Calculated properties

According to r2SCAN, a Ga atom (bonded to 4 O; 3.55 Å from the defect) at an O vacancy (charge 0; the missing O was bonded to 2 In and 1 Ga; nearest metals Ga at 1.6 Å, In at 1.7 Å, In at 2.5 Å, In at 3.5 Å and In at 3.5 Å) in amorphous InGaZnO4 quenched at 270 K/ps (remark: such values missed their lab check; a learned potential made the glass) has a C_Q(⁷¹Ga) of 18.4 MHz and an EFG tensor asymmetry of 0.69.